First-principles data

When amorphous SiMgOxNy (Si:Mg = 80:20, O:N = 55:45) is calculated with r2SCAN+rVV10 (remark: a learned potential made the glass), the density is 2.836 g/cm³, the Young's modulus is 152 GPa, the mean coordination of the cations is 4.19, the mean bond length is 1.792 Å and the formation energy is -2.05 eV/atom.
We ran r2SCAN+rVV10 on amorphous TiO2-doped SiO2 (5 mol% TiO2) (remark: a learned potential made the glass) and found that its density is 2.240 g/cm³, its Young's modulus is 67.0 GPa, its mean coordination of the cations is 4.03, its mean bond length is 1.632 Å and its formation energy is -2.99 eV/atom.
We ran r2SCAN+rVV10 on amorphous Hf0.83Ta0.12La0.05O2.035 (remark: a learned potential made the glass) and found that its density is 9.195 g/cm³, its Young's modulus is 136 GPa, its mean coordination of the cations is 6.48, its mean bond length is 2.119 Å and its formation energy is -3.64 eV/atom.
We ran r2SCAN+rVV10 on amorphous As20Ge30S13Te37 (remark: a learned potential made the glass) and found that its density is 4.883 g/cm³, its Young's modulus is 23.9 GPa, its mean coordination is 2.83, its mean bond length is 2.545 Å and its formation energy is 0.00993 eV/atom.
When amorphous SiBOxNy (Si:B = 76:24, O:N = 24:76) is calculated with r2SCAN+rVV10 (remark: a learned potential made the glass), the density is 2.793 g/cm³, the Young's modulus is 199 GPa, the mean coordination of the cations is 3.79, the mean bond length is 1.669 Å and the formation energy is -1.39 eV/atom.
We ran a learned potential on amorphous Mg0.41Al0.35Ta0.24O1.535 and found that its density is 4.747 g/cm³, its number density is 82.93 atoms/nm³ and its mean coordination of the cations is 5.013.
When amorphous Ti0.81Pb0.19O1.81 is calculated with r2SCAN+rVV10 (remark: a learned potential made the glass), the density is 5.048 g/cm³, the Young's modulus is 95.6 GPa, the mean coordination of the cations is 5.80, the mean bond length is 2.081 Å and the formation energy is -3.04 eV/atom.
When amorphous Ga14Sb31Si19Te36 is calculated with r2SCAN+rVV10 (remark: a learned potential made the glass), the density is 5.243 g/cm³, the Young's modulus is 32.6 GPa, the mean coordination is 3.15, the mean bond length is 2.679 Å and the formation energy is -0.00613 eV/atom.
We ran r2SCAN+rVV10 on amorphous Ga19S31Te50 (remark: a learned potential made the glass) and found that its density is 4.770 g/cm³, its Young's modulus is 24.5 GPa, its mean coordination is 2.66, its mean bond length is 2.523 Å and its formation energy is -0.249 eV/atom.
When amorphous Ge15Sb20Se65 is calculated with r2SCAN+rVV10 (remark: a learned potential made the glass), the density is 4.695 g/cm³, the Young's modulus is 17.7 GPa, the mean coordination is 2.55, the mean bond length is 2.505 Å and the formation energy is -0.191 eV/atom.
We ran r2SCAN+rVV10 on amorphous Pb50Ta50 oxide (remark: a learned potential made the glass) and found that its density is 7.982 g/cm³, its Young's modulus is 43.9 GPa, its mean coordination of the cations is 5.49, its mean bond length is 2.223 Å and its formation energy is -2.42 eV/atom.
When amorphous B0.38Y0.34Si0.28O1.64 is calculated with r2SCAN+rVV10 (remark: a learned potential made the glass), the density is 3.436 g/cm³, the Young's modulus is 78.8 GPa, the mean coordination of the cations is 4.64, the mean bond length is 1.922 Å and the formation energy is -3.15 eV/atom.